DFT results

a-InGaZnO₄ (cooling rate 270 K/ps), 24 In atoms, quenched, defect-free, sample ID 8 | r2SCAN (remark: such values missed their lab check, which had only other elements; a learned potential made the glass) | mean absolute ¹¹⁵In quadrupolar coupling constant C_Q over all sites: 200 MHz | mean absolute ¹¹⁵In quadrupolar coupling constant C_Q over the 15 sites coordinated by 5 O atoms: 212 MHz | mean absolute ¹¹⁵In quadrupolar coupling constant C_Q over the 9 sites coordinated by 6 O atoms: 180 MHz
Cl adlayer on the Cu(111) surface, supercell area of 0.9 nm² | RPBE//rev-vdW-DF2 | adlayer formation energy per adsorbate at 8.9/nm², with gas-phase Cl₂ as the reference state: -1.25 eV | adlayer formation energy per adsorbate at 10.0/nm², with gas-phase Cl₂ as the reference state: -1.07 eV | adlayer formation energy per adsorbate at 12.2/nm², with gas-phase Cl₂ as the reference state: -0.42 eV
uncharged aqueous species [MoO(OH)₃(H₂O)], trigonal bipyramidal, doublet | ωB97M-V/SMD//B3LYP-D4 with 12 explicit outer waters | average net IAO charge on all outer waters combined: 0.03 e
intermediate that forms as HCl cleaves the Si–Ge bond of an aqueous SiH₂(GeH₃)-GeH₃ cluster representing SiGe, 3 further explicit waters, etchant at 1 mol/L, its parts already together, direct path with no adduct; at this point: with the bond broken and a new group on the center | ωB97M-V/SMD//B3LYP-D4 | IAO atomic charge at the Si centre: 0.63 e | intrinsic atomic orbital (IAO) charge of the departing germanium: -0.28 e | Wiberg bond index of the newly formed Si–Cl bond: 0.81
freestanding Hf₀.₅Zr₀.₅O₂ membrane with (100) faces and 6 cation layers, derived from the polar oIII polymorph (Pca2_1), spontaneous polarization along c, Hf and Zr on alternating atomic planes, 2:1 F-for-O exchange, 2 O replaced per 26 Å² of each surface | r²SCAN+rVV10 (remark: not checked against measurements) | polar displacement at the film centre normalised to bulk, projected on the bulk polarisation direction: 101 % | magnitude of the in-plane relative cation–anion displacement in the middle of the slab: 0.290 Å | polar displacement Δz (cation minus anion) in the central layers of the slab, toward the positive surface: 0.006 Å
thermal ALD of Mo on Mo(110) from MoOCl4, then (CH3)3CNH2, doses: 10 Pa for 2 s then 100 Pa for 10 s, with 5 s purges | a mean-field microkinetic model on r²SCAN+rVV10//rev-vdW-DF2 (worse than guessing on published processes) (remark: this model missed its lab check; saturation is unsure, as dense layers rebuild the surface; no growth of Mo, with solid MoO2 favoured; that may be false, as this functional puts deposition too far uphill) | net Mo growth per cycle at 100 °C: 0.00 atoms/nm² | net Mo growth per cycle at 200 °C: 0.00 atoms/nm² | net Mo growth per cycle at 300 °C: 0.00 atoms/nm² | net Mo growth per cycle at 400 °C: 0.00 atoms/nm²
Ru(0001) (clean surface), reaction [C5H14NSi]* + Hf(NEtMe)4 → NEtMe* + [C5H14NSi]Hf(NEtMe)3* (Hf(NEtMe)4 = tetrakis(ethylmethylamido)hafnium) at a full inhibitor layer of (dimethylamino)trimethylsilane (bound by SiMe3(NMe2) → SiC5H14N* + ½ H2; 1.9 per nm²), lateral cell area 1.57 nm², under 10 Pa of gas | transition-state theory on optB88-vdW//r²SCAN+rVV10 (remark: not checked against measurements; from a constrained structure, not a true saddle; with estimated vibrations) | log10(net TOF / s⁻¹) at 150 °C, without competing reactions: -28.2 | log10(net TOF / s⁻¹) at 250 °C, without competing reactions: -24.2 | log10(net TOF / s⁻¹) at 350 °C, without competing reactions: -21.4
CO-covered Rh(211), supercell area of 1.07 nm² | RPBE//rev-vdW-DF2 (remark: a forced packing, past saturation) | ΔE_ads per adsorbate (mean, 16.9 nm^-2, negative = exothermic): -0.57 eV